[HSEsol] In3Se (I4/mmm): density of states within about 0.2 eV of the Fermi level = 0.318 states/eV per atom, energy relative to the Imm2 structure = 91.03 meV/atom
[GGA-PBEsol] BaMn2NP (Cmcm) (remark: not the ground state): density of states within about 0.2 eV of the Fermi level = 0.764 states/eV per atom, spin polarisation near the Fermi level = -25.37 %, largest spin moment on one atom = 1.322 μB, magnetocrystalline anisotropy (positive for an easy axis) = -0.011 meV/atom, magnetocrystalline anisotropy per volume (positive for an easy axis) = -0.116 MJ/m³, orbital moment of the most magnetic element = 0.030 μB